First-principles data

Li8Ag32IF39(001) surface (space group No. 75) was studied in r²SCAN, where its surface energy equals 0.28 J/m2.
PrAg16Ga8Al7Se32 (space group No. 81) was studied in HSEsol, where its density equals 5.45 g/cm³ and its energy above competing phases equals 24 meV/atom.